DFT results

| crystal | case | method | isotropic ¹⁷O hyperfine coupling a [MHz] | axial ¹⁷O hyperfine coupling b (A∥ = a + 2b) [MHz] | quadrupole coupling eQVzz/h of ¹⁷O [MHz] | net spin on the atom (in its Voronoi cell) [electrons] |
|---|---|---|---|---|---|---|
| corundum (aluminum(III) oxide) | Ru interstitial, charge +3, spin 1/2, about C1 symmetry, nucleus: O with 3 Al at 1.86 to 2.08 Å and 1 Ru at 1.93 Å, 1.93 Å from the atom with the most spin | PBEsol on HSE06 geometries | -0.66 | -8.16 | 4.11 | 0.049 |